Calculated properties

| Crystal | Symmetry | Functional | Result |
|---|---|---|---|
| monoclinic AlLaSrS4 | P2_1/m | r2SCAN | Vzz(Sr) -3.44 ×10²¹ V/m²; Sr-site field-gradient asymmetry parameter 0.50; magnitude of CQ(Sr) 25.3 MHz; highest Sr NQR frequency 4.14 MHz; Vzz(La) 10.4 ×10²¹ V/m²; La-site field-gradient asymmetry parameter 0.97 |
| tetragonal Pd3RhSr2Sb4 | P-4m2 | r2SCAN | Vzz(Sr) -0.61 ×10²¹ V/m²; Sr-site field-gradient asymmetry parameter 0.89; magnitude of CQ(Sr) 4.53 MHz; highest Sr NQR frequency 0.704 MHz; Vzz(Rh) 0.19 ×10²¹ V/m²; Rh-site field-gradient asymmetry parameter 0.00 |
| tetragonal InSrBa2 | P4mm | r2SCAN | Vzz(Sr) 0.77 ×10²¹ V/m²; Sr-site field-gradient asymmetry parameter 0.00; magnitude of CQ(Sr) 5.65 MHz; highest Sr NQR frequency 0.941 MHz; Vzz(In) -6.33 ×10²¹ V/m²; In-site field-gradient asymmetry parameter 0.00 |
| KHgSnBr5 | C2/c | r2SCAN+rVV10 | Vzz(K) 1.61 ×10²¹ V/m²; K-site field-gradient asymmetry parameter 0.01; magnitude of CQ(K) 2.35 MHz; highest K NQR frequency 1.18 MHz; Vzz(Sn) -7.75 ×10²¹ V/m²; Sn-site field-gradient asymmetry parameter 0.09 |
| rhombohedral LaCaAsS | R3m | r2SCAN+rVV10 | Vzz(Ca) 0.25 ×10²¹ V/m²; Ca-site field-gradient asymmetry parameter 0.00; magnitude of CQ(Ca) 0.247 MHz; highest Ca NQR frequency 0.053 MHz; Vzz(La) 2.10 ×10²¹ V/m²; La-site field-gradient asymmetry parameter 0.00 |
| monoclinic GaCd2AgSe2S2 | Pm | r2SCAN+rVV10 | Vzz(Ag) 8.47 ×10²¹ V/m²; Ag-site field-gradient asymmetry parameter 0.70; Vzz(Ga) -5.67 ×10²¹ V/m²; Ga-site field-gradient asymmetry parameter 0.36; magnitude of CQ(Ga) 23.5 MHz; highest Ga NQR frequency 12.0 MHz |
| orthorhombic Y4C2P | Cmcm | r2SCAN | Vzz(C) 0.36 ×10²¹ V/m²; C-site field-gradient asymmetry parameter 0.57; Vzz(P) -3.34 ×10²¹ V/m²; P-site field-gradient asymmetry parameter 0.52 |
| LaPdAg | Pmma | r2SCAN | Vzz(La) 3.99 ×10²¹ V/m²; La-site field-gradient asymmetry parameter 0.86; magnitude of CQ(La) 19.9 MHz; highest La NQR frequency 3.93 MHz; Vzz(Pd) 10.5 ×10²¹ V/m²; Pd-site field-gradient asymmetry parameter 0.24 |
| LaIrGa2 | P21/m | r2SCAN | Vzz(La) 11.5 ×10²¹ V/m²; La-site field-gradient asymmetry parameter 0.74; magnitude of CQ(La) 57.1 MHz; highest La NQR frequency 11.5 MHz; Vzz(Ga) 6.39 ×10²¹ V/m²; Ga-site field-gradient asymmetry parameter 0.33 |
| monoclinic NpCdCsI6 | C2 | r2SCAN+U | Vzz(Cs) -3.29 ×10²¹ V/m²; Cs-site field-gradient asymmetry parameter 0.10; magnitude of CQ(Cs) 0.273 MHz; highest Cs NQR frequency 0.058 MHz; Vzz(Cd) -0.70 ×10²¹ V/m²; Cd-site field-gradient asymmetry parameter 0.17 |
| C6H2Cl4 | P21/c | r2SCAN+rVV10 | Vzz(H) 2.81 ×10²¹ V/m²; H-site field-gradient asymmetry parameter 0.08; magnitude of CQ(H) 0.194 MHz; highest H NQR frequency 0.150 MHz |
| triclinic C19H16N2O | P-1 | r2SCAN+rVV10 | Vzz(O) -15.5 ×10²¹ V/m²; O-site field-gradient asymmetry parameter 0.10; magnitude of CQ(O) 9.61 MHz; highest O NQR frequency 2.88 MHz |
| SmPtSi | I41md | r2SCAN | Vzz(Si) 1.89 ×10²¹ V/m²; Si-site field-gradient asymmetry parameter 0.41 |
| triclinic Sn2PuTlBr8 | P-1 | r2SCAN+U | Vzz(Tl) -6.72 ×10²¹ V/m²; Tl-site field-gradient asymmetry parameter 0.07; Vzz(Sn) -11.2 ×10²¹ V/m²; Sn-site field-gradient asymmetry parameter 0.19 |
| cubic CdPbRb2F6 | Fm-3m | r2SCAN | Vzz(Rb) 0.00 ×10²¹ V/m²; Vzz(Pb) 0.00 ×10²¹ V/m²; Vzz(Cd) 0.00 ×10²¹ V/m²; Vzz(F) 5.52 ×10²¹ V/m²; F-site field-gradient asymmetry parameter 0.00 |
| tetragonal Hf2ScP2 | P4/mbm | r2SCAN | Vzz(Sc) -3.98 ×10²¹ V/m²; Sc-site field-gradient asymmetry parameter 0.00; magnitude of CQ(Sc) 21.2 MHz; highest Sc NQR frequency 4.54 MHz; Vzz(Hf) -12.7 ×10²¹ V/m²; Hf-site field-gradient asymmetry parameter 0.12 |
| tetragonal Al5La4Sr | P4/mmm | r2SCAN | Vzz(Sr) -1.42 ×10²¹ V/m²; Sr-site field-gradient asymmetry parameter 0.00; magnitude of CQ(Sr) 10.5 MHz; highest Sr NQR frequency 1.75 MHz |
| orthorhombic ZnRa2P2 | Ibam | r2SCAN+rVV10 | Vzz(P) -3.18 ×10²¹ V/m²; P-site field-gradient asymmetry parameter 0.19 |
| Y3Au5 | P-62m | r2SCAN | Vzz(Y) 4.59 ×10²¹ V/m²; Y-site field-gradient asymmetry parameter 0.05 |
| monoclinic FeSbTe | P2_1/c | r2SCAN | Vzz(Fe) -8.30 ×10²¹ V/m²; Fe-site field-gradient asymmetry parameter 0.58; Vzz(Sb) 28.8 ×10²¹ V/m²; Sb-site field-gradient asymmetry parameter 0.59; magnitude of CQ(Sb) 378 MHz; highest Sb NQR frequency 107 MHz |
| CsRb14Tl27 | P-62m | r2SCAN | Vzz(Cs) 11.2 ×10²¹ V/m²; Cs-site field-gradient asymmetry parameter 0.00; magnitude of CQ(Cs) 0.932 MHz; highest Cs NQR frequency 0.200 MHz |
| tetragonal IrRh2Fe | I-4m2 | r2SCAN | Vzz(Fe) -1.67 ×10²¹ V/m²; Fe-site field-gradient asymmetry parameter 0.03 |
| tetragonal AgNi2La7 | P4/mbm | r2SCAN | Vzz(Ni) 6.18 ×10²¹ V/m²; Ni-site field-gradient asymmetry parameter 0.50; magnitude of CQ(Ni) 24.2 MHz; highest Ni NQR frequency 12.6 MHz; Vzz(Ag) 3.29 ×10²¹ V/m²; Ag-site field-gradient asymmetry parameter 0.00 |
| tetragonal RuCoLaP2 | I-4m2 | r2SCAN | Vzz(La) -3.96 ×10²¹ V/m²; La-site field-gradient asymmetry parameter 0.00; magnitude of CQ(La) 19.7 MHz; highest La NQR frequency 4.22 MHz; Vzz(Co) -1.08 ×10²¹ V/m²; Co-site field-gradient asymmetry parameter 0.00 |
| SrIrGa5 | P4/mmm | r2SCAN | Vzz(Sr) 0.01 ×10²¹ V/m² |
| TlPdPS4 | I4/mcm | r2SCAN+rVV10 | Vzz(Tl) 8.52 ×10²¹ V/m²; Tl-site field-gradient asymmetry parameter 0.00; Vzz(P) -1.30 ×10²¹ V/m²; P-site field-gradient asymmetry parameter 0.00; Vzz(S) 14.4 ×10²¹ V/m²; S-site field-gradient asymmetry parameter 0.86 |
| PbFCl-type gadolinium oxychloride | - | r2SCAN | Vzz(Gd) 11.1 ×10²¹ V/m²; Gd-site field-gradient asymmetry parameter 0.00; magnitude of CQ(Gd) 340 MHz; highest Gd NQR frequency 170 MHz; Vzz(O) 0.23 ×10²¹ V/m²; O-site field-gradient asymmetry parameter 0.00 |
| tetragonal Sn5Fe4ZnCu10S20 | I-42m | r2SCAN | Vzz(Zn) 0.59 ×10²¹ V/m²; Zn-site field-gradient asymmetry parameter 0.01; magnitude of CQ(Zn) 1.75 MHz; highest Zn NQR frequency 0.526 MHz |
| rhombohedral Pd3Y2Ca2 | R-3m | r2SCAN | Vzz(Ca) -1.62 ×10²¹ V/m²; Ca-site field-gradient asymmetry parameter 0.00; magnitude of CQ(Ca) 1.59 MHz; highest Ca NQR frequency 0.341 MHz; Vzz(Y) 5.34 ×10²¹ V/m²; Y-site field-gradient asymmetry parameter 0.00 |
| orthorhombic In9Rh4Y11 | Cmmm | r2SCAN | Vzz(Rh) 15.9 ×10²¹ V/m²; Rh-site field-gradient asymmetry parameter 0.48 |
| C14H18Cl2N2 | C2 | r2SCAN+rVV10 | Vzz(N) 2.48 ×10²¹ V/m²; N-site field-gradient asymmetry parameter 0.31; magnitude of CQ(N) 1.23 MHz; highest N NQR frequency 1.01 MHz; Vzz(Cl) -3.52 ×10²¹ V/m²; Cl-site field-gradient asymmetry parameter 0.10 |
| orthorhombic Zn8IrRh2 | Immm | r2SCAN | Vzz(Rh) 7.11 ×10²¹ V/m²; Rh-site field-gradient asymmetry parameter 0.80 |